First-principles data

| crystal | space group | case | theory | E_vac − E_VBM [eV] |
|---|---|---|---|---|
| Ba2 Bi1 Nb1 O6(010) surface | C2/m, No. 12 | 12.0 Å film | mBEEF | 5.46 |
| β-silver gallate(100) surface | - | 10.9 Å film | HSE06 hybrid DFT | 6.20 |